Calculated properties

According to PBE+D3(BJ), W3MoTe8 in No. 6 (external pressure of 4 GPa) has a N(E) within ~0.4 eV of E_F of 0.312 states/eV per atom.

According to PBEsol, AgNaO in No. 123 (remark: doubtful) has a N(E) within ~0.4 eV of E_F of 0.102 states/eV per atom.

At the PBEsol level, HfNb2VO8 in No. 65 (+0.8% axial strain in the [001] direction) (remark: doubtful: the average over energy may be far from the value at the Fermi level itself, and can even change the other way) shows a N(E) within ~0.4 eV of E_F of 0.406 states/eV per atom.

At the PBE level, Zr3MoTi4Si8 in No. 25 shows a N(E) within ~0.4 eV of E_F of 0.599 states/eV per atom.

According to r2SCAN, Cr5FeSe3Te3 in No. 156 (-1.5% equibiaxial strain in (0001), other strain components zero) has a N(E) within ~0.4 eV of E_F of 0.503 states/eV per atom, a near-E_F spin polarization of 52.94 % and a largest single-site spin moment (m_max) of 3.751 μ_B.

At the PBE+D3(BJ) level, silver metagermanate in No. 36 (in the Na2GeO3 lattice) (remark: doubtful) shows a N(E) within ~0.4 eV of E_F of 0.066 states/eV per atom.

According to vdW-DF-cx, WIrO4 in No. 47 (-0.5% axial strain in the [100] direction) has a N(E) within ~0.4 eV of E_F of 0.472 states/eV per atom.

At the PBE level, NbMnC in No. 30 shows a N(E) within ~0.4 eV of E_F of 0.684 states/eV per atom, a near-E_F spin polarization of 18.66 % and a largest single-site spin moment (m_max) of 1.661 μ_B.

At the SCAN level, TaNbW2Se8 in No. 25 (biaxially strained by -2.4% in the (010) plane) shows a N(E) within ~0.4 eV of E_F of 0.349 states/eV per atom.

According to PW91, Ti2VCN2 in No. 12 (biaxially strained by -1% in the (100) plane) has a N(E) within ~0.4 eV of E_F of 0.432 states/eV per atom.

According to PBEsol, NbSiO4 in I41md (on the lattice of SiGeO4) (remark: doubtful: a missing or small moment may come from starting with too little spin, or none) has a N(E) within ~0.4 eV of E_F of 0.329 states/eV per atom.

At the r2SCAN level, WMo3C4 in No. 194 (biaxially strained by -2.4% in the (0001) plane) shows a N(E) within ~0.4 eV of E_F of 0.295 states/eV per atom, a strain energy per atom of 27.03 meV atom⁻¹ and an average in-plane normal stress (+ tensile, − compressive) of -18.08 GPa.

At the PBEsol level, RuCoNi2Si8 in P4mm shows a N(E) within ~0.4 eV of E_F of 0.287 states/eV per atom.

According to PBE, Nb3Te4 in P63/m has a N(E) within ~0.4 eV of E_F of 0.448 states/eV per atom.

At the r2SCAN+D3(BJ) level, TaMo3S8 in No. 44 (-2.25% equibiaxial strain in (010), other strain components zero) shows a N(E) within ~0.4 eV of E_F of 0.259 states/eV per atom, a strain energy per atom of 17.70 meV atom⁻¹ and an average in-plane normal stress (+ tensile, − compressive) of -6.981 GPa.

According to WC, Rh5B4 in No. 194 has a N(E) within ~0.4 eV of E_F of 0.328 states/eV per atom.

According to PBEsol, HfVN2 in No. 123 (nonmagnetic calculation) has a N(E) within ~0.4 eV of E_F of 0.721 states/eV per atom and a relative energy vs. FM start of 9.77 meV per V atom.

At the PBE+D3(BJ) level, NbW3S7Se in No. 8 (+1% axial strain in the [100] direction) shows a N(E) within ~0.4 eV of E_F of 0.238 states/eV per atom, a strain energy per atom of 0.240 meV atom⁻¹ and a uniaxial stress (+ tensile, − compressive) of 0.608 GPa.

At the PBE level, Ta3Nb5N8 in No. 6 (external pressure of 4 GPa) shows a N(E) within ~0.4 eV of E_F of 0.194 states/eV per atom.

According to PBE, SrCaNi5Zn5 in No. 35 has a N(E) within ~0.4 eV of E_F of 0.580 states/eV per atom.

According to PBE, HfTi2VO8 in No. 65 (biaxially strained by +0.8% in the (010) plane) (remark: doubtful: the average over energy may be far from the value at the Fermi level itself, and can even change the other way) has a N(E) within ~0.4 eV of E_F of 0.266 states/eV per atom and a near-E_F spin polarization of 94.73 %.

At the PBEsol level, KRu4O8 in No. 87 (-0.5% axial strain in the [001] direction) shows a N(E) within ~0.4 eV of E_F of 0.716 states/eV per atom.

According to PBE+D3(BJ), Sc3B5N8 in Imm2 (on the lattice of Al3B5N8) has a N(E) within ~0.4 eV of E_F of 0.097 states/eV per atom.

According to PBEsol, SnGeSi in No. 25 (+1.5% axial strain in the [001] direction) has a N(E) within ~0.4 eV of E_F of 0.117 states/eV per atom, a strain energy per atom of 1.166 meV atom⁻¹ and a uniaxial stress (+ tensile, − compressive) of 0.933 GPa.